At the HISS level, oxygen vacancy, low-density amorphous InGaZnO4, 4.75 g/cc (Fermi level at the conduction band edge, relative to ½O2) (remark: a learned potential made the glass; not checked against measurements) shows a σ over samples of min E_f + Em (long-range), charge +2 of 0.19 eV.